With DFT-LDA, we obtain for the (001) surface of Fe4Pt2Pd3 in C2/m (15.3 Å film) a work function of 4.56 eV.

Calculations on the (100) surface of BaZnIn3 in I4mm (9.4 Å film) with r2SCAN meta-GGA yield a work function of 3.58 eV.

With DFT (PBEsol), we obtain for the (010) surface of orthorhombic Y2PdCuAl4 intermetallic in Amm2 (4.2 Å slab) a work function of 3.94 eV.

Calculations on the rhombohedral CN3Nb3Ti (11-20) surface in R3m (4.6 Å slab) with r2SCAN meta-GGA yield a work function of 3.75 eV.

With vdW-DF-cx, we obtain for the (010) surface of monoclinic InAuNiSn intermetallic in C2/m (10.3 Å slab) a work function of 4.39 eV.

With r2SCAN meta-GGA, we obtain for the (100) surface of SrFeRhAs2 in I-4m2 (6.0 Å film) a work function of 3.72 eV.

Calculations on the (11-20) surface of rhombohedral Ca4Ag2InGa intermetallic in R-3m (5.2 Å slab) with HSE06 hybrid DFT yield a work function of 3.04 eV.

With HLE17, we obtain for a (100) slab of Pt2Al intermetallic (thickness: approx. 11 Å) a work function of 5.30 eV.

With r2SCAN meta-GGA, we obtain for the (11-20) surface of trigonal vanadium tungsten tantalum carbide (VWTaC3) in P3m1 (9.2 Å slab) a work function of 4.18 eV.

Calculations on the (110) surface of tetragonal TiAu2Cu intermetallic in P4/mmm (8.4 Å slab) with DFT-LDA (remark: doubtful) yield a work function of 4.90 eV.

Calculations on the monoclinic lanthanum cobalt manganese oxide (010) surface (10.8 Å slab) with SOGGA yield a work function of 4.52 eV.

Calculations on the (110) surface of NbPtSi in Pnma (9.8 Å film) with HSE06 hybrid DFT yield a work function of 4.45 eV.

With DFT-LDA, we obtain for the tetragonal NSc3Si (100) surface in P4/mbm (12.1 Å slab) a work function of 2.68 eV.

With DFT (PBEsol), we obtain for the (110) surface of tetragonal TiAuAl intermetallic in I4mm (8.3 Å slab) a work function of 4.39 eV.

Calculations on the (100) surface of tetragonal RhCo intermetallic in I41/amd (3.6 Å slab) with DFT-LDA yield a work function of 4.81 eV.

With HSE06 hybrid DFT, we obtain for the (100) surface of orthorhombic Mg4Sn3 intermetallic in Immm (8.1 Å slab) a work function of 3.56 eV.

With DFT (PBEsol), we obtain for the (10-11) surface of BaMg3 in P63/mmc (8.2 Å film) a work function of 3.00 eV.

Calculations on the (110) surface of cubic CoFe intermetallic in Pm-3m (7.9 Å slab) with HSE12s (remark: doubtful) yield a work function of 4.82 eV.

Calculations on the (10-10) surface of hexagonal EuHgPb intermetallic in P63mc (4.3 Å slab) with HSE06 hybrid DFT (remark: doubtful) yield a work function of 3.59 eV.

Calculations on the (10-10) surface of hexagonal Mg3Y3AgZn2 intermetallic in P-62m (12.9 Å slab) with DFT (PBEsol) yield a work function of 3.15 eV.

Calculations on As replacing Se (next to 1 Mn and 2 Pt) in a sheet of manganese platinum selenide (MnPt2Se6) (site fraction 1/18) with r²SCAN+rVV10 yield a work function of 5.50 eV.

Calculations on the (110) surface of cubic TiFe2Rh intermetallic in F-43m (4.2 Å slab) with SCAN+rVV10 (remark: doubtful) yield a work function of 4.46 eV.

Calculations on a (110) slab of Ba2SrZn intermetallic (approx. thickness 8 Å, Rb instead of the outermost Ba) with vdW-DF2 yield a work function of 2.58 eV.

With r²SCAN+SOC, we obtain for the (001) surface of PtAg8 in I4/mmm (4.0 Å film) (remark: doubtful) a work function of 4.56 eV.